First-principles data

Compound, Space group, System, Functional, Remark, Result, experimental value
SrPbGeSe4, Ama2, -, r2SCAN meta-GGA, -, E_onset (α = 10 μm⁻¹) 2.407 eV; R(589 nm) 29.84 %; refractive index n (λ = 589 nm) 3.404; imaginary part of the refractive index at 589 nm 0.103; refractive index n (λ = 193 nm) 1.803; imaginary part of the refractive index at 193 nm 2.004, -
Na₂BeGeAs₂, P3m1, -, DFT-LDA, -, E_onset (α = 10 μm⁻¹) 1.736 eV; R(589 nm) 43.94 %; refractive index n (λ = 589 nm) 4.545; imaginary part of the refractive index at 589 nm 1.297; refractive index n (λ = 193 nm) 1.029; imaginary part of the refractive index at 193 nm 2.370, -
AgGa₂PSe₂, I4̄m2, -, HSE06 hybrid DFT, -, E_onset (α = 10 μm⁻¹) 2.814 eV; R(589 nm) 25.44 %; refractive index n (λ = 589 nm) 3.023; imaginary part of the refractive index at 589 nm 0.184; refractive index n (λ = 193 nm) 2.464; imaginary part of the refractive index at 193 nm 1.936, -
LaBi₂O₄Cl, P4/mmm, +0.5% biaxial strain in the (001) plane, DFT (PBEsol), -, E_onset (α = 10 μm⁻¹) 3.406 eV; R(589 nm) 21.03 %; refractive index n (λ = 589 nm) 2.691; imaginary part of the refractive index at 589 nm 0.081; refractive index n (λ = 193 nm) 1.774; imaginary part of the refractive index at 193 nm 1.953, -
AgH4WNSe4, I-4, -, TASK, -, E_onset (α = 10 μm⁻¹) 2.080 eV; R(589 nm) 31.80 %; refractive index n (λ = 589 nm) 3.484; imaginary part of the refractive index at 589 nm 0.572; refractive index n (λ = 193 nm) 1.579; imaginary part of the refractive index at 193 nm 1.221, -
chalcopyrite CdGeP₂, I4̄2d, +1.6% biaxial strain in the (110) plane, HSE06 hybrid DFT, -, E_onset (α = 10 μm⁻¹) 2.533 eV; R(589 nm) 31.49 %; refractive index n (λ = 589 nm) 3.550; imaginary part of the refractive index at 589 nm 0.163; refractive index n (λ = 193 nm) 1.947; imaginary part of the refractive index at 193 nm 2.480, "unstrained CdGeP2 (chalcopyrite, I-42d): refractive index 3.15 (at 10600 nm)"
Tl₂SnSeTe, P2₁/m, on the lattice of K2SnSeTe, r2SCAN50, doubtful, E_onset (α = 10 μm⁻¹) 2.917 eV; R(589 nm) 25.18 %, -
KNiO₆I, P312, +1.2% uniaxial strain along [0001], HSE06 hybrid DFT, -, E_onset (α = 10 μm⁻¹) 3.300 eV; R(589 nm) 12.98 %; refractive index n (λ = 589 nm) 2.126; imaginary part of the refractive index at 589 nm 0.000; refractive index n (λ = 193 nm) 1.518; imaginary part of the refractive index at 193 nm 1.112, -